First-principles data

[MS1] Ba2CaPbSSe3 (P1) (remark: doubtful: it includes the strain energy of another functional's geometry): formation energy per atom = -1.76 eV per atom
[PBEsol] CrIr7 (Fm-3m), Ni substituting for Cr, 1 in 4 (remark: doubtful): net magnetic moment of the simulation cell (spin only) = 2.754 μB
[r2SCAN+rVV10] Ge6Ta2W (C222), bismuth at the germanium position (next to 5 Ge, 2 Ta and 3 W), site fraction 1/24: substitution energy = 2.50 eV
[rVV10] CNb2STe (P3m1): formation energy per atom = -0.74 eV per atom
[r2SCAN] Fe2Sc4Si3Ge (Cm): formation energy per atom = -0.63 eV per atom
[BLYP] BaIrO6Sb (P312), (11-20) slab, film thickness 8.0 Å: electron affinity (EA) = 4.88 eV
[HSE06] HgZn5Se3Te3 (P3m1), neutral Se-on-Zn antisite (site 3 of 5), 36-atom cell: mean outward displacement of first-shell atoms from the defect site = 0.195 Å, displacement d_max of the most displaced host atom = 0.284 Å
[r2SCAN] ordered Mg7In0.5Ga0.5 (P4/mmm), neutral vacant magnesium site (site 3 of 5), 64-atom supercell: mean outward displacement of first-shell atoms from the defect site = -0.049 Å, displacement d_max of the most displaced host atom = 0.166 Å